Computed values

compound & space group & case & theory & remark & result \\
\hline
FePt4Ni4 & I4/mmm & (110) surface, 11.1 Å film & PBEsol+DMFT & - & largest lasting moment of a d shell in the paramagnet 2.781 μB; largest instantaneous moment of a d shell 2.958 μB \\
Nb2Ni2GeSi & P4mm & Ti substituting for Nb (next to 4 Ge, 4 Nb, 4 Ni and 1 Si), 1 in 8 & DFT-r2SCAN & - & substitution energy -0.3 eV \\
orthorhombic CaPtP & Pmc21, #26 & (110)-oriented surface, film 11.5 angstroms in thickness & rev-vdW-DF2 & doubtful: it includes the strain energy of another functional's geometry & surface energy 1.5 J/m2 \\
monoclinic CoNi2Al4 & C2/m, #12 & (100)-oriented surface, film 4.4 angstroms in thickness & DFT-r2SCAN & - & surface energy 1.6 J/m2 \\
MgLa2YO & P4/mmm & F substituting for O, 1 in 6 & DFT-PBEsol & - & density of states within about 0.4 eV of the Fermi level 0.834 states/eV per atom \\
monoclinic Ag7Cu2 & C2/m, #12 & (100)-oriented surface, film 4.3 angstroms in thickness & BEEF-vdW & doubtful: it includes the strain energy of another functional's geometry & surface energy 0.9 J/m2 \\
chalcopyrite CdGeP2 & I-42d & Si substituting for P, 1 in 16 & DFT-r2SCAN & - & net spin moment of the cell 1 μB; largest spin moment on one atom 0.243 μB \\
Sc6N5 & C2/m & neutral N vacancy (site 3 of 3), 33-atom cell & DFT (LDA) & - & density of states within about 0.4 eV of the Fermi level 0.318 states/eV per atom \\
trigonal MgHgBeS3 & P3m1, #156 & (11-20)-oriented surface, film 3.9 angstroms in thickness & r²SCAN+rVV10 & - & electron affinity 3.3 eV \\
orthorhombic AgAl3 & Pmmn, #59 & (100)-oriented surface, film 8.7 angstroms in thickness & vdW-DF-cx & - & work function 3.8 eV \\
TiV2Se6 & - & neutral Se vacancy (next to 2 Ti and 1 V) in a sheet, 27-atom cell, chemical potentials of the pure elements & SevenNet-0 (machine-learned potential) & - & formation energy 1.1 eV \\
alpha-GeTe & - & Cr-on-Ge substitution, 3.7% Cr substitution & AM05 & - & net spin moment of the cell 4 μB; largest spin moment on one atom 3.823 μB \\